Computed values

crystal	symmetry	method	remark	E_mix (ref. LiZnP and LiZnAs, both F-43m) [meV per atom]
cubic ordered LiZnAs0.75P0.25	P-43m, no. 215	r2SCAN	doubtful: it includes the strain energy of another functional's geometry	3.460